Computed values

When Mg4La2PtLi in Amm2 is calculated with PET-OMAD-S (machine-learned potential), the softest optical mode frequency at q = 0 (negative if unstable) is 67.92 cm⁻¹.
We ran MACE-MPA-0 (machine-learned potential) on Ca4Ni4Al in C2/m, no. 12 and found that its softest optical mode frequency at q = 0 (negative if unstable) is 93.32 cm⁻¹.
We ran MACE-MPA-0 (machine-learned potential) on La2CuP2O in C2/m, no. 12 and found that its softest optical mode frequency at q = 0 (negative if unstable) is 81.80 cm⁻¹.
When Cd3HgS2Se2 in R-3m, no. 166 is calculated with MACE-MPA-0 (machine-learned potential), the softest optical mode frequency at q = 0 (negative if unstable) is -38.22 cm⁻¹.
When Cd2HgZnS4 in Pm is calculated with Stillinger-Weber (force field), the softest optical mode frequency at q = 0 (negative if unstable) is 77.40 cm⁻¹.
We ran SevenNet-0 (machine-learned potential) on B2Al10AsP7Sb4 in Cm, no. 8 and found that its softest optical mode frequency at q = 0 (negative if unstable) is 32.66 cm⁻¹.
We ran EAM (force field) on Ni3Pd in I4/mmm, no. 139 and found that its softest optical mode frequency at q = 0 (negative if unstable) is 114.6 cm⁻¹.
When ZrV6Mn2 in C2/m, no. 12 is calculated with PET-OMat-S (machine-learned potential), the softest optical mode frequency at q = 0 (negative if unstable) is 84.54 cm⁻¹.
When Li2CsICl2 in I-42m, no. 121 is calculated with PBEsol, the softest optical mode frequency at q = 0 (negative if unstable) is 35.40 cm⁻¹, the orientationally averaged electronic relative permittivity εr,∞ is 3.017, the static refractive index n(0) averaged over directions is 1.737 and the refractive index difference ne − no is -0.001.
We ran PET-OMat-S (machine-learned potential) on Co4Fe5Ni in P2/m and found that its softest optical mode frequency at q = 0 (negative if unstable) is 31.75 cm⁻¹.
We ran PET-OMAD-S (machine-learned potential) on SrAg4Sn in F-43m and found that its softest optical mode frequency at q = 0 (negative if unstable) is 39.96 cm⁻¹.
We ran MACE-MPA-0 (machine-learned potential) on RuNiPtTi in F-43m, no. 216 and found that its softest optical mode frequency at q = 0 (negative if unstable) is 89.48 cm⁻¹.